With DFT-LDA, we obtain for orthorhombic GeSi3C4 (space group Pmm2) (remark: doubtful: it includes the strain energy of another functional's geometry) an energy of formation of 0.43 eV per atom.